Simulation summary

Crystal & Space group & Method & Compression modulus [GPa] \\
\hline
hexagonal ScZrCu$_{4}$Ga$_{2}$ & No. 187 & MACE-MPA-0 (machine-learned potential) & 118 \\